Calculated properties

Compound & Symmetry & System & Method & Remark & Result \\
\hline
α-quartz SiO2 & P3221 & S on O's site next to interstitial Cu, charge 0, spin 1/2, about C1 symmetry, nucleus: O with 2 Si at 1.61 to 1.66 Å, 2.86 Å from the atom with the most spin & PBEsol on HSE06 geometries & this charge is never the stable one & a_iso(¹⁷O) -59.0 MHz; axial component of the ¹⁷O hyperfine tensor, (A∥ − A_iso)/2 -16.3 MHz; nuclear quadrupole coupling constant of ¹⁷O -4.04 MHz; Voronoi spin population of the atom 0.106 electrons \\
monoclinic hafnium oxide & P2₁/c, #14 & N–N complex (N_O–N_O), on O bonded to 3 Hf at 2.08 Å on average and O bonded to 3 Hf at 2.08 Å on average, magnetization 1 μB per cell at charge +3 and 2 μB per cell at charge +2, not the lowest-energy form at charge +3 & DD-r²SCAN & it has rearranged away from the named sites; the spin is unsure; such values missed their lab check & free-to-bound emission linewidth at 0 K (electron capture in charge state +3) 0.59 eV \\